Crystal & Symmetry & System & Method & Result \\
\hline
Ti$_{11}$IrO$_{24}$ & #5 & - & r2SCAN+U & density 4.41 g/cm³; energy above competing phases 45 meV/atom \\
ZrGeSi$_2$Te$_6$ & #146 & - & optB88-vdW & density 5.24 g/cm³; energy above competing phases 6 meV/atom \\
CsBaHO & F-43m & - & r2SCAN & hole self-trapping energy 0.58 eV; depth of the self-trapped hole's level 3.39 eV \\
Zr$_2$TaRe$_3$(21$\bar{3}$1) & #166 & - & r2SCAN & surface energy 3.02 J/m² \\
Rb$_4$NaCuO$_3$ & #12 & - & r2SCAN+rVV10 & net moment 0.00 μB per atom \\
Dy$_3$CdO$_2$(BH$_4$)$_2$Br$_4$F & #143 & - & r2SCAN+rVV10 & energy of formation -1.51 eV per atom \\
BiZnO$_2$F & #99 & - & r2SCAN+D4 & shear modulus 32 GPa; Young's modulus 84 GPa \\
BaPbSe2 & C2/c & - & r2SCAN & energy of formation -1.52 eV per atom \\
K$_2$Mg$_2$AsP & #51 & - & HSE06 & energy of formation -0.76 eV per atom \\
Cs$_2$CaSiTe$_4$ & #121 & - & r2SCAN+rVV10 & energy of formation -1.06 eV per atom \\
Pr$_{23}$Mg$_4$Pt$_7$ & #186 & - & r2SCAN & density 7.48 g/cm³; energy above competing phases -5 meV/atom; states at Fermi level 0.89 per eV per atom \\
Ac$_2$MgZrTe$_6$ & #14 & - & r2SCAN+rVV10 & bulk modulus 48 GPa \\
TiTa3Ni12 & Fmm2 & - & r2SCAN & root-mean-square Fermi velocity 2.75 10⁵ m/s; plasma frequency along a 3.60 eV; plasma frequency along b 3.76 eV; plasma frequency along c 2.70 eV \\
WCoP & #189 & - & r2SCAN & energy of formation -0.36 eV per atom \\
Ti$_{27}$CuC$_{26}$ & #225 & treated as non-magnetic & r2SCAN & density 4.98 g/cm³; cohesive energy 6.99 eV/atom; states at Fermi level 0.191 per eV per atom \\
silver zinc tin sulfide & #121 & - & r2SCAN & electronic permittivity by r2SCAN 6.90 \\
YNiSi$_3$ & #65 & - & r2SCAN & net moment 0.00 μB per atom \\
SrNi$_2$P$_4$ & #139 & - & r2SCAN & shear modulus 50 GPa; Young's modulus 130 GPa \\
Cu$_7$Se$_4$ & #166 & - & r2SCAN & net moment 0.00 μB per atom \\
NiCu2Sn3 & Cmmm & - & r2SCAN & energy of formation 0.02 eV per atom \\
Ba2CaCu2Si2 & R-3m & - & rev-vdW-DF2 & net moment 0.00 μB per atom \\
In4Sb3Se & I-42m & - & r2SCAN+rVV10 & shear modulus 10 GPa; Young's modulus 28 GPa \\
Hg$_{35}$CdO$_{35}$(O$_3$) & #1 & - & derived from HSE06, and from the study of doping limits (r2SCAN, against HSE06's band edges) & span between the two doping limits 0.40 eV \\
KPt$_4$Cu & #187 & - & r2SCAN & bulk modulus 150 GPa \\